Computed values

compound	system	method	remark	result
a-In-Zn-O (cation ratio In:Zn = 1:5)	O atom (bonded to 4 Zn; 3.76 Å from the defect) at interstitial H (charge +1; as a hydroxyl; nearest metals Zn at 2.3 Å, Zn at 2.4 Å, Zn at 2.6 Å, Zn at 2.7 Å and Zn at 2.8 Å)	HSE06 on r2SCAN geometries	such values missed their lab check; a learned potential made the glass; includes a lasting rearrangement of the glass	¹⁷O quadrupolar coupling constant C_Q -2.17 MHz
4H-silicon carbide	pair made of B replacing Si and O replacing C, 4H polytype, charge +1, Cs symmetry, atom: the defect's O, with 3 Si as neighbours	DFT-r2SCAN	-	maximum eigenvalue of the atom's 3×3 on-site Hessian block (all other atoms frozen) 15.2 eV/Å²; self-force constant along the middle principal axis with the rest of the lattice frozen 14.5 eV/Å²; on-site force constant along the softest direction (all other atoms fixed) 9.34 eV/Å²
addition reaction RuOF₄ + SiH₂Cl₂ → Ru(SiH₂ClO)ClF₄ in the gas phase	-	transition-state theory with Eckart tunneling on ωB97M-V//ωB97X-D3(BJ)	not checked against measurements; spin-contaminated; part of the path wasn't followed, so the barrier may be higher; needs a change of spin, so may be far slower; may be far slower at low pressure; a path in another spin may be far faster	log10 of the ratio of the singlet-path reaction rate to the collision rate at 100 °C in the high-pressure limit -26.5; log10 of the ratio of the singlet-path reaction rate to the collision rate at 200 °C in the high-pressure limit -22.0; log10 of the ratio of the singlet-path reaction rate to the collision rate at 300 °C in the high-pressure limit -19.0; log10 of the ratio of the singlet-path reaction rate to the collision rate at 400 °C in the high-pressure limit -16.9
diffusion of Si through the fcc Ir lattice	-	RPBE	the same calculation in r2SCAN missed its lab check	sum of migration energy and any defect formation energy 2.99 eV
ZnO (zinc oxide)	pair made of Ag replacing Zn and F replacing O, charge +1, spin 1/2, about Cs symmetry, nucleus: O with 3 Zn at 1.98 to 1.99 Å and 1 Ag at 2.14 Å, 2.14 Å from the atom with the most spin	PBEsol on HSE06 geometries	-	isotropic ¹⁷O HFCC -37.9 MHz; ¹⁷O dipolar hyperfine coupling T (A∥ = a_iso + 2T) -30.3 MHz; ¹⁷O CQ -3.25 MHz; integrated spin magnetization in the atom's Voronoi volume 0.192 electrons
cubic indium oxide	Fe replacing In, site In (S₆), q = +1, 4 unpaired spins	DFT-HSE06	-	Fe self-force constant along the softest principal axis 10.2 eV/Å²; on-site force constant of Fe along the intermediate principal axis 19.1 eV/Å²; largest eigenvalue of the on-site force-constant matrix of Fe 21.4 eV/Å²
bare CoSi2(111), ending in a Si-Co-Si trilayer	ordered monolayer of the phosphonic acid C8H19O3P (R-PO(OH)2 → RPO3H* + ½ H2, R = octyl), 4.1 × 10¹⁴ molecules/cm², 2 per cell	r2SCAN+rVV10 on rev-vdW-DF2 geometries	this kind of calculation missed its lab check; such changes were mostly too negative; a packing that reacted further is lower, so the layer may not last; a proton has passed between the heads, so the equation gives their average form; includes a rearrangement of the surface	work function change upon coating -2.99 eV
barium-doped HfO₂ in the polar Pca2_1 phase, Ba on 6.25% of cation sites with compensating V_O on 3.12% of O sites	in-plane lattice fixed to the polar phase's (111) plane at -2% biaxial strain, most stable orientation of this phase, one Hf₃₀Ba₂O₆₂ special quasirandom structure	DFT-PBEsol	not checked against measurements	energy above the polar Pca2_1 film 0.0 meV per formula unit